Calculated properties

Within DD-PBE0 on HSE06 geometries, Lu on Hf's site next to interstitial Cu in monoclinic HfO2 (space group P21/c) (charge +1, spin 1/2, about C1 symmetry, nucleus: Hf with 7 O at 2.05 to 2.24 Å and 1 Cu at 2.55 Å, 2.55 Å from the atom with the most spin) (remark: hardly checked against measurements for such a metal; the isotropic part lacks core polarization) is found to have an A_iso(¹⁷⁷Hf) of -5.68 MHz and a dipolar ¹⁷⁷Hf hyperfine coupling constant T (A∥ = a_iso + 2T) of -0.30 MHz.